Simulation summary

Within DD-PBE0 on HSE06 geometries, a H interstitial paired with a H interstitial (H_i–H_i) in cubic Y2O3 (No. 206) (charge -1, spin 1/2, about C3 symmetry, nucleus: O with 4 Y at 2.25 to 2.31 Å and 1 H at 2.53 Å, 2.53 Å from the atom with the most spin, mean of 3 alike) (remark: this charge is never the stable one) is found to have a ¹⁷O isotropic hyperfine coupling constant of -12.4 MHz, a ¹⁷O anisotropic HFCC A_aniso (A∥ = A_iso + 2A_aniso) of -7.59 MHz, a nuclear quadrupole coupling constant of ¹⁷O of -0.92 MHz and a spin-up minus spin-down electron count in the atom's Voronoi cell of 0.042 electrons.
Vanadium (V, which isn't a vacancy) on Si's site in 3C-SiC (F-43m) (net spin 0 μB at charge +1 and 1 μB at charge 0) was studied in HISS, where its generalized coordinate change ΔQ, charge states +1/0 equals 0.62 amu^½ Å and its maximum atomic displacement between charge states +1 and 0 equals 0.06 angstrom.
In on the Ga site paired with In on the Ga site (In_Ga–In_Ga) in beta-Ga2O3 (0 charge state, on the gallium site with 6 oxygen neighbors between 1.94 and 2.07 Å) was studied in r²SCAN (remark: such values missed their lab check, which had only other elements), where its initial-state contribution to the Ga 2p XPS binding-energy shift from the pristine crystal, averaged over 2 atoms 2.7 Å from the defect centre equals -0.04 eV and its initial-state contribution to the Ga 2p XPS binding-energy shift from the pristine crystal, averaged over 2 atoms 4.1 Å from the defect centre equals -0.04 eV.
An O atom (bonded to 1 Ga and 2 Zn; 3.56 Å from the defect) at interstitial H (charge -1; as H on metal; nearest metals Zn at 1.6 Å, Ga at 2.1 Å, Ga at 2.4 Å, Zn at 3.0 Å and Zn at 3.1 Å) in a-Ga-Zn-O (cation ratio Ga:Zn = 1:1) was studied in HSE06 on r²SCAN geometries (remark: such values missed their lab check; a learned potential made the glass; usually not the lowest form at this charge), where its electric quadrupole coupling constant C_Q of the O-17 nucleus equals 5.15 MHz.
Sc on the Zr site paired with Sc on the Zr site (Sc_Zr–Sc_Zr) in monoclinic ZrO2 (charge -1, spin 1/2, about C1 symmetry, nucleus: O with 3 Zr at 2.05 to 2.20 Å, 2.72 Å from the atom with the most spin) was studied in HSE (remark: this charge is never the stable one), where its ¹⁷O isotropic hyperfine coupling constant equals -10.1 MHz, its ¹⁷O anisotropic HFCC A_aniso (A∥ = A_iso + 2A_aniso) equals -8.14 MHz, its nuclear quadrupole coupling constant of ¹⁷O equals -1.31 MHz, its quadrupole asymmetry parameter equals 0.86, its spin-up minus spin-down electron count in the atom's Voronoi cell equals 0.045 electrons and its site-projected net spin of s character (PAW sphere) equals 0.002 electrons.
Within optB86b-vdW on r²SCAN geometries, Cd on the Al site (Cd_Al) in NbAl3 (No. 139) (lowest-energy inequivalent site) (remark: not checked against measurements) is found to have a Cd impurity formation energy, referenced to bulk Cd and bulk Al of 1.11 eV.
Within r²SCAN+rVV10 with HSE06 band edges, an Ag interstitial (Ag_i) in alpha-GeSe (No. 62) (remark: a lower state may be missing) is found to have a ZPL energy for hole capture by the -1 charge state of 0.85 eV, an E_rel (h⁺ capture at q = -1) of 0.31 eV and a classical barrier for nonradiative hole capture in charge state -1 of 0.23 eV.
Within ωB97X-D3(BJ), the transition state of the gas-phase protolysis SiH3OCH3 + H2 → SiH4 + CH3OH (singlet path) is found to have a length of the breaking Si–O bond of 1.85 angstrom, a Mayer bond order (MBO) of the Si–O bond being broken of 0.62, a hydrogen–hydrogen separation in the breaking bond of 1.16 angstrom, a H-H Mayer bond order (breaking bond) of 0.36, a r(Si–H) for the bond being formed of 1.77 angstrom and a Si–H Mayer bond order (forming bond) of 0.57.
Within r²SCAN+rVV10, the reaction In (adatom) + Ga (top layer) → In (top layer) + Ga (adatom) (incorporation of an adatom) on clean GaSb(110) surface (lateral cell area of 1.58 nm²) (remark: includes a rearrangement of the surface) is found to have an average bond length between the In adatom and the host atoms of 3.13 angstrom.
Within rev-vdW-DF2, Mo in place of one Si atom 4.5 Å below the Mo/Si-terminated tetragonal MoSi2(110) surface (remark: this method missed its lab check on pure metals) is found to have an E_sub (Mo replacing Si, solid Mo and Si as references) of 3.00 eV.
Within r²SCAN+rVV10, the ligand transfer F* + In(CH3)3 → CH3* + InF(CH3)2, which hands CH3 to a top Zr atom (originally bonded to 6 F) on β-ZrF4 (-111) surface (A = 1.80 nm² per surface cell) (remark: a ligand has nearly transferred in the adsorbed state) is found to have a zero-point correction to the adsorption energy before reaction of 0.02 eV.
Within HISS, Cu on the Si site (Cu_Si) in Si2N2O (No. 36) (spin-polarized, total moment 3 μB at charge state 0 and 2 μB at charge state -1) (remark: such values missed their lab check) is found to have a relaxation energy in charge state 0, from the equilibrium geometry of charge state -1 of 0.95 eV, a mean number of phonons emitted (Huang–Rhys factor) on relaxing in charge state 0 from the charge -1 geometry of 17, an effective phonon frequency ħΩ for charge state 0 in the 0/-1 configuration coordinate diagram of 48 meV, a relaxation energy in charge state -1, from the equilibrium geometry of charge state 0 of 1.05 eV, a mean number of phonons emitted (Huang–Rhys factor) on relaxing in charge state -1 from the charge 0 geometry of 17 and an effective phonon frequency ħΩ for charge state -1 in the 0/-1 configuration coordinate diagram of 52 meV.
interstitial H near the interface of Al2O3 on Si(001) (0.1 Å into the Si from interface 1, the upper (001) face of Si against Al2O3, bonded to 1 O at charge +1, bonded to 1 Si at charge -1) was studied in HSE (remark: one site in one model; this method missed its lab check), where its ε(0/-1) − E_VBM, a-Al2O3 equals 2.82 eV and its trap depth below the conduction band of amorphous Al2O3, 0/-1 transition equals 2.62 eV.
Within r²SCAN, an O atom (bonded to 3 In and 1 Ga; 3.25 Å from the defect) at an O vacancy (charge +2; the missing O was bonded to 3 In; nearest metals In at 1.8 Å, In at 2.1 Å, In at 2.5 Å, In at 3.3 Å and Ga at 3.3 Å) in a-In-Ga-O (cation ratio In:Ga = 2:1) (remark: not checked against measurements; a learned potential made the glass; includes a lasting rearrangement of the glass; without the cell's charged background, about 0.2 eV higher per unit of positive charge; with the core hole its sign may differ) is found to have a ΔEB(O 1s, initial state) with respect to the pristine-film O average of 0.20 eV and an initial-state O 1s core-level binding energy shift relative to the same atom in the defect-free structure of -0.32 eV.
Within r²SCAN, CuI (No. 216) (under (111)[1-10] shear, all other stress components relaxed) is found to have a length of the most stretched Cu–I bond at 38.5% shear strain of 2.729 angstrom, a length of the most stretched Cu–I bond at 42% shear strain of 2.772 angstrom and a length of the most stretched Cu–I bond at 43.8% shear strain of 2.786 angstrom.
Within rev-vdW-DF2, the sublimation Ga2(C5H4N)2(Me)4(s) → Ga2(C5H4N)2(Me)4(g) (C5H4N has SMILES [c-]1ccccn1) (molecular crystal, space group C2/c, 4 formula units per primitive cell, an ordered model of a disordered crystal) (remark: this method missed its lab check on differences between like compounds; this functional's sublimation energies depend on the pseudopotentials) is found to have a ΔE_sub (static, no vibrations) of 119.6 kJ/mol, a molar sublimation enthalpy Δ_subH_m(298 K) of 115.3 kJ/mol, a rigid-molecule static sublimation energy (in-crystal molecular geometry) of 124.7 kJ/mol and an energy change on relaxing an isolated molecule from its crystal geometry of -5.1 kJ/mol.